First-principles data

Task: estimate the DD-PBE0 on HSE06 geometries result for In on Zr's site in monoclinic ZrO2 (P21/c) (charge 0, spin 1/2, about C1 symmetry, nucleus: Zr with 7 O at 2.06 to 2.28 Å, 2.13 Å from the atom with the most spin) (remark: a lower, rearranged state exists; the isotropic part lacks core polarization).
Answer: ⁹¹Zr dipolar hyperfine term T (A∥ = a_iso + 2T) 0.45 MHz

Q: What does DFT-HSE06 give for an yttrium-for-zirconium substitution in ordered Hf₀.₅Zr₀.₅O₂ (Pc) (polar orthorhombic phase, Hf and Zr in alternate (001) planes, charge 0, spin 1/2, about C1 symmetry, nucleus: Zr with 7 O at 1.98 to 2.27 Å, 3.12 Å from the atom with the most spin) (remark: a lower, rearranged state exists; the isotropic part lacks core polarization)?
A: The ⁹¹Zr dipolar hyperfine term T (A∥ = a_iso + 2T) is -0.27 MHz.